Crystal; Symmetry; System; Method; Static dielectric constant used in AMSET; Effective polar-optical-phonon (POP) energy [meV]
Zr3Pt3Sb4; I-43d, #220; -; phonons at Γ and the response to a field (r²SCAN); 42.3; 18
Sr2HgSn; Fm-3m, #225; temperature: 600, bands: hse06, carriers: electrons, doping: 19; phonons at Γ and the response to a field (r²SCAN); 72.1; 11
Cd2GeTe4; I-4; temperature: 600, bands: hse06, carriers: electrons, doping: 19; phonons at Γ and the response to a field (r²SCAN+rVV10); 12.6; 18
quaternary Heusler TiFeCoAl; -; temperature: 300, bands: hse06, carriers: electrons, doping: 19; phonons at Γ and the response to a field (r²SCAN); 53.0; 45
TeSe2; C2, #5; -; phonons at Γ and the response to a field (r²SCAN+rVV10); 19.8; 17
In5As3S3; Pmm2, #25; -; phonons at Γ and the response to a field (r²SCAN+rVV10); 12.7; 22
Pt3SnO8; P21/c; temperature: 900, bands: hse06, carriers: electrons, doping: 19; phonons at Γ and the response to a field (r²SCAN); 12.9; 48
Rb2GaAlSn4; P2_1, #4; temperature: 900, bands: hse06, carriers: holes, doping: 19; phonons at Γ and the response to a field (r²SCAN); 21.7; 6
SiAsTe3; R-3, #148; temperature: 600, bands: hse06, carriers: holes, doping: 19; phonons at Γ and the response to a field (r²SCAN+rVV10); 47.0; 18
Zn2AuInTe4; Pmn2_1, #31; -; phonons at Γ and the response to a field (r²SCAN); 12.7; 19
Sc2Te3; Fddd; temperature: 600, bands: hse06, carriers: holes, doping: 19; phonons at Γ and the response to a field (r²SCAN); 23.9; 28
CdInGaSnO6; R3, #146; temperature: 300, bands: hse06, carriers: electrons, doping: 19; phonons at Γ and the response to a field (r²SCAN); 13.9; 65
RuP4; C2/c, #15; temperature: 600, bands: hse06, carriers: holes, doping: 19; phonons at Γ and the response to a field (r²SCAN); 19.4; 36
Hg2W3MoSe6S2; P-3m1; temperature: 600, bands: hse06, carriers: electrons, doping: 19; phonons at Γ and the response to a field (r²SCAN+rVV10); 14.1; 18
Ba2ZnTeO6; Fm-3m, #225; temperature: 300, bands: hse06, carriers: electrons, doping: 19; phonons at Γ and the response to a field (r²SCAN); 18.3; 50
Ag2BeSiTe4; I-4, #82; temperature: 600, bands: hse06, carriers: electrons, doping: 19; phonons at Γ and the response to a field (r²SCAN); 10.7; 24
InGaTe2; R3m, #160; temperature: 600, bands: hse06, carriers: electrons, doping: 19; phonons at Γ and the response to a field (r²SCAN+rVV10); 10.6; 22
SiC; P-3m1, #164; temperature: 900, bands: hse06, carriers: holes, doping: 19; phonons at Γ and the response to a field (r²SCAN); 9.6; 115
KMgSb; P4/nmm, #129; -; phonons at Γ and the response to a field (r²SCAN+rVV10); 10.8; 22
As2Te3; P2_1/c, #14; temperature: 300, bands: hse06, carriers: holes, doping: 19; phonons at Γ and the response to a field (r²SCAN+rVV10); 17.1; 11
Zn2In3GaO8; R-3m; temperature: 300, bands: hse06, carriers: electrons, doping: 19; phonons at Γ and the response to a field (r²SCAN); 11.3; 65
AgAuInAlTe4; I-4, #82; temperature: 300, bands: hse06, carriers: electrons, doping: 19; phonons at Γ and the response to a field (r²SCAN+rVV10); 13.6; 12
LuCu2InTe4; I-4, #82; temperature: 600, bands: hse06, carriers: holes, doping: 19; phonons at Γ and the response to a field (r²SCAN); 11.4; 19
CuAsTe; C2/c, #15; temperature: 600, bands: hse06, carriers: electrons, doping: 19; phonons at Γ and the response to a field (r²SCAN+rVV10); 33.6; 11
As2S3; P6_3, #173; temperature: 600, bands: hse06, carriers: electrons, doping: 21; phonons at Γ and the response to a field (r²SCAN+rVV10); 8.2; 33
Zr7I6Br8; R3, #146; temperature: 900, bands: hse06, carriers: holes, doping: 19; phonons at Γ and the response to a field (r²SCAN); 9.8; 28
GaAlSb2; I-42d; temperature: 300, bands: hse06, carriers: electrons, doping: 19; phonons at Γ and the response to a field (r²SCAN+rVV10); 13.4; 31
galena (PbS); Fm-3m; temperature: 300, bands: hse06, carriers: holes, doping: 19; phonons at Γ and the response to a field (r²SCAN+rVV10); 193.7; 28
CdZnSb4; F222, #22; temperature: 600, bands: hse06, carriers: electrons, doping: 19; phonons at Γ and the response to a field (r²SCAN+rVV10); 31.0; 11
HgZnGeTe4; I-4, #82; temperature: 600, bands: hse06, carriers: electrons, doping: 19; phonons at Γ and the response to a field (r²SCAN+rVV10); 13.9; 12
ZrPtSn; F-43m; temperature: 900, bands: hse06, carriers: holes, doping: 19; phonons at Γ and the response to a field (r²SCAN); 19.7; 25
ZnSb2; P2_1/c, #14; temperature: 600, bands: hse06, carriers: electrons, doping: 19; phonons at Γ and the response to a field (r²SCAN+rVV10); 14.9; 17